Within r²SCAN, vanadium aluminum carbide (V2AlC) (P63/mmc) is found to have an unrelaxed bulk modulus (homogeneous strain, fixed internal coordinates) of 218 GPa. Within r²SCAN, Hf (P63/mmc) is found to have an unrelaxed bulk modulus (homogeneous strain, fixed internal coordinates) of 114 GPa. MoP (P-6m2) was studied in r²SCAN, where its unrelaxed bulk modulus (homogeneous strain, fixed internal coordinates) equals 233 GPa. Zr61Ni39 (amorphous) (spin-degenerate calculation) was studied in r²SCAN (remark: not checked against measurements; a learned potential made the glass; rough, from one cell), where its bulk modulus equals 120 GPa. Within r²SCAN, Mo2C (amorphous) (spin-degenerate calculation) (remark: not checked against measurements; a learned potential made the glass; rough, from one cell) is found to have a bulk modulus of 280 GPa. titanium aluminum nitride (TiAlN2) (I41/amd) was studied in r²SCAN, where its unrelaxed bulk modulus (homogeneous strain, fixed internal coordinates) equals 278 GPa. Pt (Fm-3m) was studied in r²SCAN (remark: run without spin, though r2SCAN would give the crystal moments), where its unrelaxed bulk modulus (homogeneous strain, fixed internal coordinates) equals 271 GPa. Ru70Ta30 (amorphous) (spin-degenerate calculation) was studied in r²SCAN (remark: not checked against measurements; a learned potential made the glass; rough, from one cell), where its bulk modulus equals 280 GPa. Within r²SCAN, iridium oxide (IrO2) (P42/mnm) is found to have an unrelaxed bulk modulus (homogeneous strain, fixed internal coordinates) of 307 GPa. amorphous Ti60Ni40 (without spin) was studied in r²SCAN (remark: not checked against measurements; a learned potential made the glass; rough, from one cell), where its bulk modulus equals 150 GPa. Within r²SCAN, titanium nitride (TiN) (Fm-3m) is found to have an unrelaxed bulk modulus (homogeneous strain, fixed internal coordinates) of 293 GPa. Ta4N5 (amorphous) (spin-degenerate calculation) was studied in r²SCAN (remark: not checked against measurements; a learned potential made the glass; rough, from one cell), where its bulk modulus equals 240 GPa. tantalum nitride (Ta2N) (P-31m) was studied in r²SCAN, where its unrelaxed bulk modulus (homogeneous strain, fixed internal coordinates) equals 302 GPa. MoN (amorphous) (spin-degenerate calculation) was studied in r²SCAN (remark: not checked against measurements; a learned potential made the glass; rough, from one cell), where its bulk modulus equals 240 GPa. the Rh-Al compound RhAl (Pm-3m) was studied in r²SCAN, where its unrelaxed bulk modulus (homogeneous strain, fixed internal coordinates) equals 214 GPa. Cu60Zr40 (amorphous) (spin-degenerate calculation) was studied in r²SCAN (remark: not checked against measurements; a learned potential made the glass; rough, from one cell), where its bulk modulus equals 130 GPa.